Compound & System & Theory & Remark & Result & lab value \\
\hline
AlAs (001) covered by HfPd3 & - & r²SCAN with HSE06 band edges & this method failed its lab check & Ec − EF at the interface 0.97 eV; EF − Ev at the interface 1.02 eV & - \\
BaHCl (101) covered by PtSn (10-11) & - & r²SCAN+rVV10 with HSE06 band edges & this method failed a lab check: a barrier's change between two metals on one substrate & Ec − EF at the interface 1.88 eV; EF − Ev at the interface 2.55 eV & - \\
Ge (100) covered by Li & - & r²SCAN with HSE06 band edges & - & Ec − EF at the interface 0.10 eV; EF − Ev at the interface 0.55 eV & - \\
BaCu2S2 (100) covered by YGe (010) & - & r²SCAN+rVV10 with HSE06 band edges & this method failed a lab check: a barrier's change between two metals on one substrate & Ec − EF at the interface 0.23 eV; EF − Ev at the interface 1.81 eV & - \\
trigonal La2O3 (0001) covered by ZrN (100) & - & r²SCAN+rVV10 with HSE06 band edges & this method failed a lab check: a barrier's change between two metals on one substrate & Ec − EF at the interface 1.27 eV; EF − Ev at the interface 4.01 eV & - \\
3C-SiC covered by a-Al0.6Y0.4O1.5 & - & r²SCAN with hybrid band edges & a learned potential made the glass; this method failed its lab check & conduction band offset of Al0.6Y0.4O1.5 with respect to 3C-SiC 2.871 eV; valence band offset of 3C-SiC with respect to Al0.6Y0.4O1.5 1.544 eV & - \\
Na2PtO2 (001) covered by Nb3Te4 (10-10) & - & r²SCAN+rVV10 with HSE06 band edges & this method failed a lab check: a barrier's change between two metals on one substrate & Ec − EF at the interface 1.23 eV; EF − Ev at the interface 1.96 eV & - \\
AgGaSe2 (101) covered by CuAl2 (101) & - & r²SCAN+rVV10 with HSE06 band edges & this method failed a lab check: a barrier's change between two metals on one substrate & Ec − EF at the interface 0.12 eV; EF − Ev at the interface 1.27 eV & - \\
AlGaN2 (000-1) covered by MoRh3 & - & r²SCAN with HSE06 band edges & this method failed its lab check & Ec − EF at the interface 1.69 eV; EF − Ev at the interface 2.49 eV & - \\
AlAs (110) covered by Al & - & r²SCAN with HSE06 band edges & this method failed a lab check: a barrier's change between two contacts on one III–V crystal; this method failed a lab check: a barrier's change between two nitrides or other such compounds on Si or Ge & Ec − EF at the interface 0.89 eV; EF − Ev at the interface 1.10 eV & Al on AlAs: Schottky barrier for electrons 0.85 eV (film, (100) face, n-type, MBE-grown (3x2) starting surface, I-V), Schottky barrier for holes 1.11 eV (film, (100) face, p-type, MBE-grown, I-V) \\
monolayer WS2 on WSi2(110) & - & r²SCAN+rVV10 with HSE06 band edges & this method failed a lab check: a barrier's change between two contacts, against spectra & Ec − EF at the interface 0.525 eV; EF − Ev at the interface 1.541 eV & - \\
Im-3m Fe(110) on Pnma MoO3(100) & - & r²SCAN+rVV10 with HSE06 band edges & this method failed a lab check: a barrier's change between two metals on one substrate & Ec − EF at the interface 0.16 eV; EF − Ev at the interface 3.04 eV & - \\
BaMg2P2 (0001) covered by Cr5B3 (112) & - & r²SCAN+rVV10 with HSE06 band edges & this method failed a lab check: a barrier's change between two metals on one substrate & Ec − EF at the interface 0.23 eV; EF − Ev at the interface 1.53 eV & - \\
6H-SiC (000-1) covered by LaPt2 & - & r²SCAN with HSE06 band edges & this method failed its lab check & Ec − EF at the interface 0.60 eV; EF − Ev at the interface 2.31 eV & - \\
3C-SiC (110) covered by WIr3 & - & r²SCAN with HSE06 band edges & this method failed its lab check & Ec − EF at the interface 0.85 eV; EF − Ev at the interface 1.37 eV & - \\
P-3m1 Ag2F(10-10) on Pnma Sb2Se3(100) & - & r²SCAN+rVV10 with HSE06 band edges & this method failed a lab check: a barrier's change between two metals on one substrate & Ec − EF at the interface 0.23 eV; EF − Ev at the interface 1.11 eV & - \\
CaSnF6 (01-12) covered by WB2 (0001) & - & r²SCAN+rVV10 with HSE06 band edges & this method failed a lab check: a barrier's change between two metals on one substrate & Ec − EF at the interface 0.74 eV; EF − Ev at the interface 7.23 eV & - \\
diamond (100) covered by NiZn & - & r²SCAN with HSE06 band edges & this method failed its lab check & Ec − EF at the interface 4.49 eV; EF − Ev at the interface 0.81 eV & - \\
ScNiBi (100) covered by WC (10-10) & - & r²SCAN+rVV10 with HSE06 band edges & this method failed a lab check: a barrier's change between two metals on one substrate & Ec − EF at the interface 0.38 eV; EF − Ev at the interface -0.17 eV & - \\
Li3NbO4 (100) covered by BaMoO3 (100) & - & r²SCAN+rVV10 with HSE06 band edges & this method failed a lab check: a barrier's change between two metals on one substrate & Ec − EF at the interface 1.67 eV; EF − Ev at the interface 3.82 eV & - \\
TiSe2/monolayer GaTe & - & r²SCAN+rVV10 with HSE06 band edges & this method failed a lab check: a barrier's change between two contacts, against spectra & Ec − EF at the interface 1.687 eV; EF − Ev at the interface 0.436 eV & - \\
Si (100) covered by Ca5Si3, with interfacial Sc & - & r²SCAN with HSE06 band edges & this method failed its lab check & Ec − EF at the interface 0.07 eV; EF − Ev at the interface 1.05 eV & - \\
Zr (0001)/monolayer PtSe2 & - & r²SCAN+rVV10 with HSE06 band edges & this method failed a lab check: a barrier's change between two contacts, against spectra & Ec − EF at the interface 1.237 eV; EF − Ev at the interface 0.504 eV & - \\
InGaAs2 (110) covered by ScRu & - & r²SCAN with HSE06 band edges & this method failed its lab check & Ec − EF at the interface -0.11 eV; EF − Ev at the interface 0.63 eV & - \\
ThOTe (001) covered by TiSi2 (010) [Fddd] & - & r²SCAN+rVV10 with HSE06 band edges & this method failed a lab check: a barrier's change between two metals on one substrate & Ec − EF at the interface -0.21 eV; EF − Ev at the interface 0.76 eV & - \\
Bi (0001)/monolayer GaS & - & r²SCAN+rVV10 with HSE06 band edges & this method failed a lab check: a barrier's change between two contacts, against spectra & Ec − EF at the interface 0.422 eV; EF − Ev at the interface 2.852 eV & - \\
GaN covered by a-Si0.9Al0.1O1.19N0.51 & - & r²SCAN with hybrid band edges & a learned potential made the glass; this method failed a lab check: barrier for electrons & conduction band offset of Si0.9Al0.1O1.19N0.51 with respect to GaN 3.015 eV & - \\
4H-SiC covered by a-Zr0.9Ta0.1O2.05 & - & r²SCAN with hybrid band edges & a learned potential made the glass; this method failed a lab check: barrier for electrons & conduction band offset of Zr0.9Ta0.1O2.05 with respect to 4H-SiC 0.214 eV & - \\
P-6m2 WC(10-10) on Pn-3m SiC2N4(100) & - & r²SCAN+rVV10 with HSE06 band edges & this method failed a lab check: a barrier's change between two metals on one substrate & Ec − EF at the interface 3.76 eV; EF − Ev at the interface 1.80 eV & - \\
H_i at the NiSi2(111)/Si(111) interface, type B & 1.95×10¹⁴ cm⁻² & HSE06 & another sort of site lies lower; an idealized interface; the same calculation in r2SCAN failed its lab check & electron Schottky barrier height 0.68 eV; valence-band Schottky barrier 0.47 eV & - \\
SiGe (110) covered by YSi (111) & - & r²SCAN+rVV10 with HSE06 band edges & this method failed a lab check: a barrier's change between two metals on one substrate & Ec − EF at the interface 0.90 eV; EF − Ev at the interface 0.11 eV & - \\
AlN (10-10) covered by SrTl (100) & - & r²SCAN+rVV10 with HSE06 band edges & this method failed a lab check: a barrier's change between two metals on one substrate & Ec − EF at the interface 2.95 eV; EF − Ev at the interface 2.70 eV & - \\